Calculated properties

rutile GeO2 (P42/mnm) with Ti on 4.17% of the Ge sites (1.5×10²¹ cm⁻³), periodic array of neutral dopants, at the undoped r2SCAN lattice, no spin-orbit coupling
functional: LAK on r²SCAN geometries
remark: not checked against measurements
mean energy of the second-lowest Ti d level in the conduction band (above the valence band edge): 5.90 eV
bottom of the second-lowest Ti d level in the conduction band (above the valence band edge): 5.43 eV
top of the second-lowest Ti d level in the conduction band (above the valence band edge): 6.36 eV
filling of the second-lowest Ti d level in the conduction band: 0.0 %
share on Ti of the second-lowest Ti d level in the conduction band: 40 %

Ia-3 phase of In$_{2}$O$_{3}$ with titanium incorporated at 1.56% of its indium sites (4.8×10²⁰ dopants per cm³), uncharged dopants in a regular array, each next to 6 oxygen atoms, r2SCAN lattice as before doping, point symmetry 2 at the dopant, SOC ignored
functional: TASK on r²SCAN geometries
remark: not checked against measurements; another form is close in energy, and other methods may prefer it
mean energy of the second-lowest Ti d level in the conduction band (above the valence band edge): 5.79 eV
bottom of the second-lowest Ti d level in the conduction band (above the valence band edge): 5.43 eV
top of the second-lowest Ti d level in the conduction band (above the valence band edge): 6.00 eV
filling of the second-lowest Ti d level in the conduction band: 0.0 %
share on Ti of the second-lowest Ti d level in the conduction band: 39 %